DFT results

Y2Pt4ZnIn3 (P-4m2) | GGA-PBEsol | ΔH_f: -0.69 eV per atom